Computed values

With GGA-PBEsol, we obtain for ordered Sr$_{1.5}$Ca$_{0.5}$NF (R$\bar{3}$m, #166) a cell volume per atom of 17.7 Å3/atom.
Calculations on AgGeP (R3m, #160) (in the unit cell of AgSiP) with r²SCAN yield a calculated direct gap E$_{g}$,dir of 1.356 eV.
Calculations on CaMgAsH (P4/nmm) with r²SCAN yield a calculated direct gap E$_{g}$,dir of 1.758 eV.
Calculations on Zr$_{6}$Ga$_{2}$FeN$_{3}$ (C2/m, #12) with r²SCAN yield a D$_{calc}$ of 6.805 g/cm3, an average nearest-neighbor distance of 2.424 Å, a length of lattice vector a of 5.636 Å, a b-axis length of 9.764 Å, a c-axis length of 7.207 Å and a conventional unit-cell parameter β of 105.1 degrees.